Calculated properties

- Nb2TaAl (space group P4/mmm): DFT (PBEsol) minimum optical phonon frequency ω_min at the Γ point (imaginary modes negative) 144.9 cm^-1
- Al2 Co2 Cu3 (space group I4mm, tetragonal): PET-OMat-S (machine-learned potential) bulk elastic modulus 150 GPa
- H6 Mg2 Ru1 (space group Fm-3m, cubic): DFT-LDA (remark: doubtful) directionally averaged hole effective mass (harmonic mean) 8.485 m_e
- Bi10 La6 Nb1 Ti1 (space group P-31m, trigonal): PET-OMAD-S (machine-learned potential) average volume per atom 28.8 Å³ per atom
- Co1 I1 Mg1 P1 (space group Pmm2, orthorhombic): DFT-LDA average volume per atom 23.6 Å³ per atom
- O4 Sn3 Zn1 (space group Amm2, orthorhombic): r2SCAN+rVV10 average volume per atom 17.1 Å³ per atom
- Ag5 Ni3 (space group Cmmm, orthorhombic), NM calculation: WC (remark: doubtful) N(E) within ~0.4 eV of EF 1.313 states/eV per atom
- Co3Ni (space group P-6m2), +1% biaxial strain in the (0001) plane, other dimensions held: r2SCAN-L N(E) within ~0.2 eV of EF 0.906 states/eV per atom, mean magnitude of the group velocity on the Fermi surface 3.161 10⁵ m/s, spin polarisation near the Fermi level -68.80 %, highest spin moment of any atom 1.739 Bohr magnetons, strain energy Es 2.364 meV per atom, half-trace of the in-plane stress tensor (compression negative) 5.099 GPa